crystal	symmetry	system	method	remark	result	lab value
Ba2AuIn4Ge3	P-4m2	Hg substituting for In (site 3 of 3), 12.5% Hg	rev-vdW-DF2	-	DOS near E$_F$ (about ±0.4 eV) 0.430 states/eV per atom	-
L12 Ni3Fe	Pm-3m	-	WC	-	DOS near E$_F$ (about ±0.4 eV) 0.870 states/eV per atom; spin polarization around the Fermi energy -59.62 %; largest local spin magnetic moment μ$_{spin}$ 2.843 Bohr magnetons	ordered moment = 2.97 μB (Cu3Au type (L1_2), for Fe, 298 K, neutron diffraction and magnetization)
intermetallic MnNi$_3$Sn$_8$	P422, No. 89	-	DFT-r2SCAN	-	DOS near E$_F$ (about ±0.4 eV) 0.471 states/eV per atom; spin polarization around the Fermi energy -9.02 %; largest local spin magnetic moment μ$_{spin}$ 3.606 Bohr magnetons; mixing energy relative to NiSn$_2$ and MnSn$_2$ in the I4/mcm structure 7.001 meV atom⁻¹	-
DyTl3	Pm-3m	Zn substituting for Tl, 1 in 24	DFT-HSE06	doubtful: the cells may be in different spin or electronic states, so their differences needn't come from the stated change	DOS near E$_F$ (about ±0.4 eV) 0.285 states/eV per atom; spin polarization around the Fermi energy 0.51 %; total spin moment m$_s$ of the cell 40.86 Bohr magnetons; largest local spin magnetic moment μ$_{spin}$ 5.097 Bohr magnetons	-
intermetallic YRh$_2$Zn$_3$	P6/mmm, No. 191	Zn-site Li, 1 of 18 replaced	DFT-HSE06	-	DOS near E$_F$ (about ±0.4 eV) 0.397 states/eV per atom	-
Ti$_2$ZnN MAX phase	-	-	rev-vdW-DF2	-	DOS near E$_F$ (about ±0.4 eV) 0.567 states/eV per atom	-
USbTe	P4/nmm	Zr substituting for U, 1 in 8	DFT-PBEsol	-	DOS near E$_F$ (about ±0.4 eV) 1.944 states/eV per atom; spin polarization around the Fermi energy 84.58 %; total spin moment m$_s$ of the cell 18.2 Bohr magnetons; largest local spin magnetic moment μ$_{spin}$ 2.366 Bohr magnetons	-
WPd7	I4/mmm	-	DFT-PBEsol	doubtful: it relaxed to a cell whose proportions differ from the given one's by over 8%	DOS near E$_F$ (about ±0.4 eV) 0.839 states/eV per atom	-
PdAu5In2	Pbam	-	r2SCAN+SOC	-	DOS near E$_F$ (about ±0.4 eV) 0.356 states/eV per atom	-
manganese cobalt phosphide MnCo$_6$P$_4$	P$\bar{6}$m2, No. 187	Co-site Ni (11-fold site), 5.56% Ni-doped	DFT-r2SCAN	-	DOS near E$_F$ (about ±0.4 eV) 0.474 states/eV per atom; spin polarization around the Fermi energy -22.92 %; total spin moment m$_s$ of the cell 14.35 Bohr magnetons; largest local spin magnetic moment μ$_{spin}$ 3.951 Bohr magnetons	-
Ru4IrNi2	P3m1	Pt substituting for Ru (site 5 of 8), 4.17% Pt	r2SCAN+rVV10	-	DOS near E$_F$ (about ±0.4 eV) 1.080 states/eV per atom	-
strontium nickel germanide SrNiGe$_2$	R$\bar{3}$m, No. 166	neutral Ge-site vacancy, 32-atom supercell	DFT-HSE06	-	DOS near E$_F$ (about ±0.4 eV) 0.270 states/eV per atom	-
intermetallic SrScPd$_2$Al	I$\bar{4}$m2, No. 119	neutral Sr interstitial, 25-atom supercell	DFT-PBEsol	-	DOS near E$_F$ (about ±0.4 eV) 0.705 states/eV per atom	-
intermetallic Ba$_5$Ag$_3$	Fmmm, No. 69	Ag-site Cu (10-fold site), 1 of 12 replaced	DFT-r2SCAN	-	DOS near E$_F$ (about ±0.4 eV) 0.982 states/eV per atom	-
intermetallic Sc$_4$IrPt$_2$Zn	R$\bar{3}$m, No. 166	neutral Sc-site vacancy (8-fold site), 32-atom supercell	DFT-PBEsol	-	DOS near E$_F$ (about ±0.4 eV) 0.520 states/eV per atom	-
SrZn3Ga	I4mm	neutral O interstitial, 25-atom cell	DFT-HSE06	-	DOS near E$_F$ (about ±0.4 eV) 0.294 states/eV per atom	-
Fe2CrCSn	P4/mmm	-	DFT-r2SCAN	-	DOS near E$_F$ (about ±0.4 eV) 0.664 states/eV per atom; spin polarization around the Fermi energy -29.30 %; largest local spin magnetic moment μ$_{spin}$ 1.738 Bohr magnetons	-
intermetallic SrY$_3$In$_2$	Pmc2$_1$, No. 26	-	DFT-r2SCAN	-	DOS near E$_F$ (about ±0.4 eV) 0.774 states/eV per atom	-
Cu14ZnGe	Amm2	neutral Cu vacancy (site 4 of 7), 48-atom cell	DFT-r2SCAN	-	DOS near E$_F$ (about ±0.4 eV) 0.295 states/eV per atom	-
intermetallic Ag$_{15}$InSn$_4$	P4/mmm, No. 123	neutral In interstitial, 40-atom supercell	r2SCAN+SOC	-	DOS near E$_F$ (about ±0.4 eV) 0.308 states/eV per atom	-
NbAuAl	P63/mmc	neutral Au vacancy, 36-atom cell	DFT-PBEsol	-	DOS near E$_F$ (about ±0.4 eV) 0.761 states/eV per atom	-
Y2Pd3Ga4Al	P-4m2	neutral Al-on-Ga antisite (site 1 of 3), 30-atom cell	MS-B86bl	-	DOS near E$_F$ (about ±0.4 eV) 0.484 states/eV per atom	-
TiZrNiSi3	Pm	-	DFT-PBEsol	-	DOS near E$_F$ (about ±0.4 eV) 0.605 states/eV per atom	-
Zr2TiSi2	P4/mbm	V substituting for Ti, 1 in 6	DFT-HSE06	-	DOS near E$_F$ (about ±0.4 eV) 0.610 states/eV per atom	-
intermetallic Mg$_9$GaSn$_2$	P4/mmm, No. 123	Sn-site In, 1 of 8 replaced	DFT-r2SCAN	-	DOS near E$_F$ (about ±0.4 eV) 0.361 states/eV per atom	-
Mg4Ga2N	I41/amd	-	HSE12	-	DOS near E$_F$ (about ±0.4 eV) 0.114 states/eV per atom	-
intermetallic SrZn$_5$	P6/mmm, No. 191	-	SOGGA	-	DOS near E$_F$ (about ±0.4 eV) 0.384 states/eV per atom	-
Ge3SiC	Cm	P substituting for C (next to 3 Ge and 1 Si), 1 in 6	BLYP	-	DOS near E$_F$ (about ±0.4 eV) 0.116 states/eV per atom	-
TiW2Mn	F-43m	Fe substituting for Mn, 1 in 8	BEEF-vdW	-	DOS near E$_F$ (about ±0.4 eV) 0.666 states/eV per atom	-
iron germanide FeGe$_2$	I4/mcm, No. 140	Fe-site Cr, 1 of 8 replaced	DFT-r2SCAN	-	DOS near E$_F$ (about ±0.4 eV) 0.399 states/eV per atom; spin polarization around the Fermi energy -5.08 %; largest local spin magnetic moment μ$_{spin}$ 2.199 Bohr magnetons	-
scandium bismuth oxide Sc$_6$BiO$_{12}$	R$\bar{3}$, No. 148	-	DFT-r2SCAN	-	DOS near E$_F$ (about ±0.4 eV) 0.577 states/eV per atom	-
intermetallic BaCa$_2$LaAg$_4$	R$\bar{3}$m, No. 166	neutral antisite Ca on the La sublattice, 32-atom supercell	DFT-r2SCAN	-	DOS near E$_F$ (about ±0.4 eV) 0.681 states/eV per atom	-